Calculated properties

* Au adatom on free-standing single-layer 1H-MoS2 containing three empty S columns about one ring: RPBE on r2SCAN+rVV10 geometries (remark: not checked against measurements; leaving the opening costs more) penetration barrier through the sheet from the landing site 1.94 eV
* one Sc atom on free-standing graphene with a divacancy: HSE06+rVV10 on r2SCAN+rVV10 geometries (remark: not checked against measurements; leaving the opening costs more) penetration barrier through the sheet from the landing site 1.10 eV
* one Mg atom on free-standing graphene with a divacancy whose 4 rim atoms are replaced by O: r2SCAN+rVV10 (remark: not checked against measurements; the top is a crossing of two electronic states; may not be converged; leaving the opening costs more) penetration barrier through the sheet from the landing site 0.10 eV
* one Ir atom on free-standing monolayer 1H-MoTe2 with two Te vacancies, one in each face and as close as they can be: rev-vdW-DF2 on r2SCAN+rVV10 geometries (remark: not checked against measurements; leaving the opening costs more) penetration barrier through the sheet from the landing site 0.18 eV
* one Al atom on free-standing monolayer h-BN with a 21.8° tilt boundary of pentagons and heptagons, with N-N bonds: HSE06+rVV10 on r2SCAN+rVV10 geometries (remark: not checked against measurements; a trap on the path costs more to leave; from below, a trap on the path costs more to leave; the highest hop lies on one face, not in the crossing) penetration barrier from above, relative to the landing site 0.76 eV, bottom-to-top penetration barrier (Eb) from the as-landed adsorbed state 0.74 eV
* Pd/1T-PtS2 monolayer with one upper-face S monovacancy (one Pd atom, no substrate): RPBE on r2SCAN+rVV10 geometries (remark: not checked against measurements) penetration barrier from above, relative to the landing site 3.57 eV, bottom-to-top penetration barrier (Eb) from the as-landed adsorbed state 2.26 eV
* Rh adatom on free-standing tetravacancy graphene (missing one C and its 3 nearest neighbours): r2SCAN+rVV10 (remark: not checked against measurements; the atom falls into the opening, which then holds it; a hop in from further out wasn't calculated; leaving the opening costs more) penetration barrier through the sheet from the landing site 0.00 eV
* lone Ti atom on a one-layer-thick, defect-free h-BN membrane without a substrate: RPBE on r2SCAN+rVV10 geometries (remark: not checked against measurements; assumes that the spin changes freely) penetration barrier through the sheet from the landing site 4.20 eV
* Sn adatom on free-standing graphene with a divacancy: r2SCAN+rVV10 (remark: not checked against measurements; a trap on the path costs more to leave; the highest hop lies on one face, not in the crossing; leaving the opening costs more) penetration barrier through the sheet from the landing site 0.39 eV
* Pt single atom on freestanding graphene with a V6 hole (one C6 ring removed) edged by 6 substitutional O atoms: r2SCAN+rVV10 (remark: not checked against measurements) penetration barrier through the sheet from the landing site 2.04 eV
* one Cd atom on free-standing monolayer h-BN with a single B vacancy whose 3 rim atoms are replaced by O: r2SCAN+rVV10 (remark: not checked against measurements) penetration barrier through the sheet from the landing site 4.52 eV
* Ga single atom + V_S(top) + V_S(bottom), same column, in free-standing 1H-TaS2 monolayer: r2SCAN+rVV10 on rev-vdW-DF2 geometries (remark: not checked against measurements; noisy, as this method makes the sheet falsely magnetic) penetration barrier through the sheet from the landing site 0.90 eV